Computed values

| Crystal | Space group | Theory | R(450 nm) [%] | R(550 nm) [%] | R(633 nm) [%] | R(650 nm) [%] |
|---|---|---|---|---|---|---|
| PdIn₆Sb₂ | P6̄2m | r2SCAN+rVV10 | 73 | 74 | 76 | 76 |
| ordered Hf₀.₅Zr₀.₅ | C2/m | r2SCAN | 59 | 62 | 59 | 59 |
| ordered Hf₂.₅Zr₀.₅Ru₂ | P4/mmm | r2SCAN | 48 | 52 | 54 | 54 |
| Ti₂CdC MAX phase | - | r2SCAN | 46 | 41 | 47 | 49 |
| Y₂PdCu₃Al₄ | P4̄m2 | r2SCAN | 41 | 54 | 68 | 69 |
| Ag3Zn7Ga2 | P2/m | r2SCAN | 81 | 79 | 80 | 80 |
| CuIn₃Ga₃Ge₂ | P6̄2m | r2SCAN | 83 | 83 | 82 | 82 |
| LaNiSi | I4₁md | r2SCAN | 40 | 49 | 57 | 57 |